formula  case  theory  result
La-doped wurtzite ZnO with La on 4.17% of cation sites and charge-compensating vacancies on 2.08% of cation sites  fully relaxed Zn<sub>45</sub>La<sub>2</sub>O<sub>48</sub> supercell, one special quasi-random structure  r2SCAN+rVV10  mean q<sub>B</sub>(Zn) 1.28 e; mean q<sub>B</sub>(La) 2.09 e; mean q<sub>B</sub>(O) -1.29 e
w-ZnO:Mg with Mg at 41.7% of cation sites  fully relaxed Zn<sub>28</sub>Mg<sub>20</sub>O<sub>48</sub> supercell, one special quasi-random structure  r2SCAN+rVV10  mean q<sub>B</sub>(Zn) 1.27 e; mean q<sub>B</sub>(Mg) 1.73 e; mean q<sub>B</sub>(O) -1.47 e
wurtzite ZnO with Li on 25% of the cation sites and Sc on 25% of the cation sites  stress-free, one quasi-random Zn24Li12Sc12O48 cell  r2SCAN+rVV10  mean q<sub>B</sub>(Zn) 1.28 e; mean q<sub>B</sub>(Li) 0.89 e; mean q<sub>B</sub>(Sc) 2.03 e; mean q<sub>B</sub>(O) -1.37 e
w-ZnO:Mg with Mg at 16.7% of cation sites  (0001) film, -1% epitaxial strain, one Zn<sub>40</sub>Mg<sub>8</sub>O<sub>48</sub> SQS supercell  r2SCAN+rVV10  mean q<sub>B</sub>(Zn) 1.28 e; mean q<sub>B</sub>(Mg) 1.74 e; mean q<sub>B</sub>(O) -1.36 e